{"formula": "Sc6CoNi3Zn2", "sg": "I4mm", "xc": "PBEsol", "volumetric mass density [g/cm3]": 5.502, "average nearest-neighbor distance [Å]": 2.718, "cell parameter a [Å]": 4.472, "c-axis length [Å]": 19.18, "mean Co–neighbor distance (8 nearest neighbors) [Å]": 2.697, "mean Ni–neighbor distance (8 nearest neighbors) [Å]": 2.708}
{"formula": "Ag2Pd2Al3", "sg": "Imm2", "xc": "PET-OMAD-S (machine-learned potential)", "formation energy from the elements [eV/atom]": -0.45}
{"formula": "FrAlS2", "sg": "C2/c", "case": "on the lattice of FrGaS2", "xc": "r²SCAN", "remark": "without LO-TO splitting", "top zone-centre optical mode [cm^-1]": 510}
{"formula": "Mg2Hg2TeSe3", "sg": "Cm", "xc": "SevenNet-0 (machine-learned potential)", "arithmetic mean of the Voigt and Reuss shear moduli [GPa]": 12.61, "E_VRH [GPa]": 34.24, "max. Γ phonon freq. (computed cell) [cm^-1]": 263.9, "energy relative to the composition-weighted average of MgHgSe2 and MgHgTe2 in their Cm forms [meV/atom]": 7.116, "VRH Poisson's ratio": 0.358, "polycrystalline longitudinal sound velocity [km s⁻¹]": 3.200}
{"formula": "ZrCoZn", "sg": "Cmcm", "case": "-0.8% uniaxial strain along [001]", "xc": "r²SCAN", "remark": "without LO-TO splitting", "top zone-centre optical mode [cm^-1]": 256}
{"formula": "Ge2N2O", "sg": "Cmc2_1", "case": "-1% uniaxial strain along [010]", "xc": "r²SCAN", "remark": "without LO-TO splitting", "top zone-centre optical mode [cm^-1]": 912}
{"formula": "CaAgN", "sg": "P4_2/mmc", "xc": "r²SCAN", "computed E_g^dir [eV]": 0.600}
{"formula": "B2NAs", "sg": "P-4m2", "case": "-1.6% uniaxial strain along [001]", "xc": "optPBE-vdW", "remark": "doubtful: the gap is so narrow that the bands may be crossed or inverted", "computed E_g^dir [eV]": 0.099}
{"formula": "α-NaFeO2-type SrHfN2", "sg": "R-3m", "case": "-1% biaxial strain in the (0001) plane", "xc": "SCAN", "strain energy [meV/atom]": 4.605, "mean in-plane normal stress in the tension-positive convention [GPa]": -4.131}
{"formula": "AuBSe2", "sg": "I-42d", "xc": "WC", "frequency of the lowest Γ-point optical mode (negative values denote imaginary frequencies) [cm^-1]": -36.68}
{"formula": "ordered Mo0.25W0.75O3", "sg": "P4", "xc": "r2SCAN+rVV10", "remark": "doubtful: the cell and its end members may not have kept one structure", "energy relative to the composition-weighted average of WO3 and MoO3 in their P4/ncc forms [meV/atom]": 2.859}
{"formula": "Al2NP", "sg": "R3m", "xc": "PBEsol+D3(BJ)", "average volume per atom [Å³ per atom]": 14.6}
{"formula": "TiPtAu2", "sg": "Cmcm", "xc": "AM05", "remark": "doubtful: it includes the strain energy of another functional's geometry", "formation energy from the elements [eV/atom]": -0.45}
{"formula": "K2AlTlTe4", "sg": "I-42m", "xc": "LDA", "computed energy gap [eV]": 0.54}
{"formula": "Ga2SbB2P5", "sg": "Cm", "case": "on the lattice of Ga2AlB2P5", "xc": "HSE06", "computed energy gap [eV]": 0.00}
{"formula": "Sr3Sc4O9", "sg": "R-3", "xc": "PBEsol", "bulk modulus B_0 [GPa]": 137}
{"formula": "K2SrPb2Se4", "sg": "C2/m", "xc": "PBEsol", "remark": "doubtful", "ε(0)": 14.5}
{"formula": "KRbLaSbSe4", "sg": "P2/m", "xc": "MS-B86bl", "remark": "doubtful", "hole effective mass (harmonic mean over directions) [mₑ]": 0.767}
{"formula": "ordered K0.75Na0.25CN", "sg": "Fmm2", "xc": "r²SCAN", "remark": "doubtful", "hole effective mass (harmonic mean over directions) [mₑ]": 3.745}
{"formula": "ordered Sn0.4Ge0.6Se0.4Te0.4S0.2", "sg": "Cm", "xc": "r²SCAN", "remark": "doubtful: the gap is so narrow that the bands may be inverted", "CBM effective mass [mₑ]": 0.15}
{"formula": "disodium telluride", "sg": "P4/nmm", "xc": "HSE06", "formation energy from the elements [eV/atom]": -1.00, "lab value": "Na2Te (Fm-3m): formation enthalpy = -351.3 kJ/mol (298 K)"}
{"formula": "BaRhSi2", "sg": "R-3m", "xc": "PBEsol", "near-Fermi-level density of states (DOS, window half-width ≈ 0.2 eV) [states/eV per atom]": 0.694, "⟨v_F⟩ [10⁵ m/s]": 3.842, "arithmetic mean of the Voigt and Reuss shear moduli [GPa]": 37.75, "E_VRH [GPa]": 99.13, "elastic stiffness constant C11 [GPa]": 172.0, "elastic stiffness constant C12 [GPa]": 92.78}
{"formula": "ordered Zn0.25Cd0.25Hg0.5S", "sg": "I-4", "xc": "HSE06", "volumetric mass density [g/cm3]": 6.072, "average nearest-neighbor distance [Å]": 2.434, "cell parameter a [Å]": 5.785, "c-axis length [Å]": 11.56, "mean Cd–neighbor distance (4 nearest neighbors) [Å]": 2.541, "mean Zn–neighbor distance (4 nearest neighbors) [Å]": 2.361}
{"formula": "YZn2Ge", "sg": "P4/mmm", "xc": "r²SCAN", "average volume per atom [Å³ per atom]": 18.6}